First-principles data

- Sc₅InGaN₇ (R3m): HSE06 (remark: doubtful: it includes the strain energy of another functional's geometry) enthalpy of formation -1.44 eV atom⁻¹
- Hf₃TeSe₅ (P31m): HSE06+D3(BJ) enthalpy of formation -1.43 eV atom⁻¹